Simulation summary

## Hf2CuN(130) slab [Cmcm, orthorhombic]
GGA-PBEsol results
specific surface energy: 2.06 J/m^2

## Zr2Be2Pb [P4/mbm], (301) surface
r²SCAN results
specific surface energy: 1.72 J/m^2

## V5SiC2(001) slab [I4/mcm, tetragonal]
r²SCAN results
specific surface energy: 3.03 J/m^2

## HfNiSi2 [P4/nmm], (112) surface, no spin
r²SCAN results
specific surface energy: 1.95 J/m^2

## Fe6CoAl(12-32) slab [R-3m, rhombohedral]
r²SCAN results
specific surface energy: 2.51 J/m^2

## Mo3Ni(221) slab [Pm-3n, cubic], spin-paired calculation
r²SCAN results
specific surface energy: 2.98 J/m^2

## HgZn4Se4S(110) slab [Imm2, orthorhombic]
r²SCAN results
specific surface energy: 0.52 J/m^2

## Ga4As3N(110) slab [P-43m, cubic]
r²SCAN results
specific surface energy: 0.53 J/m^2